[TASK] V_Ga near the interface of SiO2 on the polar faces of GaN, depth 3.9 Å in GaN, interface 2 = N-polar (000-1) GaN meeting SiO2, 4 N nearest neighbours (remark: one site in one model; shallow levels aren't counted; the defect moves or rebonds away from this site): stable charge state at the VBM of GaN = 3 e, lowest-energy charge state with the Fermi level at the GaN CBM = -3 e